Calculated properties

Within r²SCAN, an In atom (bonded to 6 O; 2.66 Å from the defect) at an O vacancy (charge +2; the missing O was bonded to 1 In and 3 Ga; nearest metals Ga at 2.2 Å, Ga at 2.3 Å, Ga at 2.3 Å, In at 2.7 Å and Ga at 3.0 Å) in a-In-Ga-O (cation ratio In:Ga = 1:1) (remark: not checked against measurements; a learned potential made the glass; without the cell's charged background, about 0.2 eV higher per unit of positive charge; with the core hole its sign may differ) is found to have an initial-state ΔBE(In 1s) vs. the In mean in the defect-free film of 0.52 eV and an initial-state In 1s core-level binding energy shift relative to the same atom in the defect-free structure of 0.35 eV.

An In atom (bonded to 5 O; 3.38 Å from the defect) at two interstitial H from a split H2 (charge 0; as one H on metal and a hydroxyl; the metals nearest to either H are In at 1.7 Å, Zn at 2.5 Å, Ga at 2.6 Å, In at 2.6 Å and Ga at 3.0 Å) in amorphous 2:1:1 indium-gallium-zinc oxide was studied in r²SCAN (remark: not checked against measurements; a learned potential made the glass; the structure isn't a minimum in HSE06; with the core hole its sign may differ), where its initial-state ΔBE(In 1s) vs. the In mean in the defect-free film equals 0.49 eV and its initial-state In 1s core-level binding energy shift relative to the same atom in the defect-free structure equals 0.68 eV.

An In atom (bonded to 5 O; to 6 O without the defect; 2.75 Å from the defect) at an O vacancy holding two H (charge 0; as two H on metals; the missing O was bonded to 4 In; nearest metals In at 2.1 Å, In at 2.3 Å, In at 2.4 Å, In at 2.8 Å and Zn at 3.7 Å) in a-In-Zn-O (cation ratio In:Zn = 2:1) was studied in r²SCAN (remark: not checked against measurements; a learned potential made the glass; with the core hole its sign may differ), where its initial-state ΔBE(In 1s) vs. the In mean in the defect-free film equals 0.02 eV and its initial-state In 1s core-level binding energy shift relative to the same atom in the defect-free structure equals 0.00 eV.

An In atom (bonded to 4 O and 1 H; to 5 O without the defect; 1.86 Å from the defect) at interstitial H (charge -1; as H on metal; nearest metals In at 1.8 Å, In at 1.9 Å, In at 3.1 Å, In at 3.3 Å and Ga at 3.4 Å) in amorphous In-Ga-Zn oxide (In:Ga:Zn = 3:1:1) was studied in r²SCAN (remark: not checked against measurements; a learned potential made the glass; usually not the lowest form at this charge; without the cell's charged background, about 0.2 eV higher per unit of positive charge; with the core hole its sign may differ), where its initial-state ΔBE(In 1s) vs. the In mean in the defect-free film equals 0.11 eV and its initial-state In 1s core-level binding energy shift relative to the same atom in the defect-free structure equals 0.24 eV.